First-principles data

formula  space group  case  functional  remark  substitution energy E_sub [eV]
tantalum disilicide (TaSi2)  P3212  copper incorporated on the silicon sublattice, on 1 of 18 sublattice sites  PET-MAD-S 1.6 (machine-learned potential)  -  0.90
CdHg2STe2  Cm  zinc incorporated on the cadmium sublattice, on 1 of 6 sublattice sites  PBEsol  -  -0.08
CdZnO2  P-4m2  aluminum incorporated on the zinc sublattice, on 1 of 8 sublattice sites  HSE06  doubtful: it includes the strain energy of another functional's geometry  -3.60
ScAs3S6  P21/m  tin incorporated on the arsenic sublattice (site 1 of 3), on 1 of 12 sublattice sites  LDA  doubtful: it includes the strain energy of another functional's geometry  -0.15
CoIrF6  R-3  antimony incorporated on the cobalt sublattice, on 1 of 4 sublattice sites  PBEsol  -  -0.95
CaNi2SiAs  I4mm  gallium incorporated on the arsenic sublattice, on 1 of 5 sublattice sites  MS-PBEl  doubtful: it includes the strain energy of another functional's geometry  0.67
Ca3V2O8  C2/m  Ir substituting for Ca (site 1 of 2), 1 in 12  r2SCAN+rVV10  doubtful: it includes the strain energy of another functional's geometry  8.90
YHBrI  P-6m2  lanthanum incorporated on the yttrium sublattice (site 2 of 2), on 1 of 8 sublattice sites  rev-vdW-DF2  -  -0.12
Ga4NPAs2  Amm2  antimony incorporated on the arsenic sublattice, on 1 of 8 sublattice sites  PBEsol  -  0.93
zirconium(IV) molybdate (ZrMo2O8)  C2/m  scandium incorporated on the zirconium sublattice, on 1 of 4 sublattice sites  rVV10  doubtful: the cells may differ in a second way, such as a distortion that only some of them made, so their differences needn't come from the stated change  2.69
Sn2GeSi2  P1  phosphorus incorporated on the tin sublattice (site 2 of 4), on 1 of 12 sublattice sites  r2SCAN  doubtful  0.37
lutetium(III) fluoride (LuF3)  Pm-3m  sulfur incorporated on the fluorine sublattice, on 1 of 24 sublattice sites  PBEsol  -  5.79
La2Ir3Ga  R-3m  palladium incorporated on the iridium sublattice, on 1 of 12 sublattice sites  PBEsol  -  -0.29
LaRh3  C2/m  Pt substituting for Rh (site 3 of 3), 1 in 27  HSE06  -  -0.77
CuAu-ordered copper indium disulfide  P-4m2  chromium incorporated on the indium sublattice, on 1 of 8 sublattice sites  HSE06  doubtful: it includes the strain energy of another functional's geometry  0.60
Ta2VO6  P42/mnm  niobium incorporated on the tantalum sublattice, on 1 of 8 sublattice sites  r2SCAN  not the ground state  0.64
Mg2Zn5O7  Imm2  Al substituting for Zn (site 1 of 3), 1 in 10  r2SCAN  doubtful  -2.54
In3GaAs3Sb  Pmm2  germanium incorporated on the arsenic sublattice (next to 2 Ga and 2 In), on 1 of 12 sublattice sites  r2SCAN+SOC  doubtful: it includes the strain energy of another functional's geometry  1.13
Ta3Mo5C4N4  Cm  P substituting for C (site 3 of 3), 1 in 8  r2SCAN  -  1.08
Cd3HgSe4  Pmn21  gallium incorporated on the mercury sublattice, on 1 of 4 sublattice sites  PET-MAD-S 1.6 (machine-learned potential)  -  -0.79
YCu2Al3  P6/mmm  hafnium incorporated on the yttrium sublattice, on 1 of 6 sublattice sites  r2SCAN  -  1.46
La4CuO7  C2/m  barium incorporated on the lanthanum sublattice (8-fold site), on 1 of 12 sublattice sites  PBEsol  -  3.25
elemental manganese (Mn)  Fm-3m  substitutional zinc atom, on 1 of 27 sublattice sites  SOGGA  doubtful: it includes the strain energy of another functional's geometry  0.39
indium monoantimonide-IV  Cmcm  selenium incorporated on the antimony sublattice (6-fold site), on 1 of 12 sublattice sites  HSE06  -  -0.82
strontium oxyorthosilicate (Sr3SiO5)  I4/mcm  lead incorporated on the strontium sublattice (10-fold site), on 1 of 12 sublattice sites  PBEsol  -  4.10
BaCu4P2  C2/m  arsenic incorporated on the phosphorus sublattice, on 1 of 10 sublattice sites  PBEsol  -  0.31
Ti2Ni  Fd-3m  Hf substituting for Ti (6-fold site), 1 in 16  r2SCAN  -  0.22
AgCd2GaS2Se2  Cm  chlorine incorporated on the selenium sublattice (next to 3 Cd and 1 Ga), on 1 of 8 sublattice sites  PET-OMat-S+D3(BJ) (machine-learned potential)  -  -0.43
Sc2ZrAlC  P4/mmm  phosphorus incorporated on the carbon sublattice, on 1 of 6 sublattice sites  r2SCAN  -  0.51
HfGa2-type TiAl2  -  lithium incorporated on the titanium sublattice, on 1 of 8 sublattice sites  r2SCAN  -  1.28
GaAlP2  C2  In substituting for Al (site 2 of 3), 1 in 9  PBEsol  -  0.87
CaCuAl  P31m  gallium incorporated on the aluminum sublattice, on 1 of 9 sublattice sites  r2SCAN  -  -0.21